Simulation summary

Si substituting for Al at the (211) twin boundary in θ-CuAl2, one solute atom per 0.74 nm²
functional: RPBE
remark: not checked against measurements
segregation energy from a substitutional site in bulk CuAl2 (negative if bound) (most stable site): -0.08 eV